| Compound | Space group | Case | Functional | Remark | Result |
|---|---|---|---|---|---|
| strontium platinum gallium germanide (SrPt₂GaGe) | P4/nmm | (100) facet, d_slab = 6.5 Å | r²SCAN+D3(BJ) | doubtful | electronic density of states near the Fermi level (within about 0.2 eV) 0.378 states/eV per atom |
| manganese platinum oxide (MnPt₃O₈) | R3̄m | ultrathin sheet, 2L | r2SCAN meta-GGA | not the ground state | total magnetic moment per atom 0.25 Bohr magnetons per atom |
| magnesium indium nitride (Mg₆In₂N) | P4/mmm | Sn_In, 1 out of 8 | HSE06 hybrid DFT | doubtful: it includes the strain energy of another functional's geometry | ΔE_sub -0.27 eV |
| CdHg₂Se₂Te(100) surface | Cmc2₁ | d_slab = 13.2 Å | DFT-LDA | - | EA 4.78 eV |